First-principles data

InGaZnO4 (amorphous), Ga atom (bonded to 4 O; 3.98 Å from the defect) at interstitial H (charge +1; as a hydroxyl; nearest metals Zn at 2.3 Å, Zn at 2.6 Å, Zn at 2.6 Å, Zn at 2.7 Å and Ga at 2.8 Å); LAK on r2SCAN geometries (remark: such values missed their lab check; a learned potential made the glass); C_Q (e²qQ/h) of ⁷¹Ga: -29.0 MHz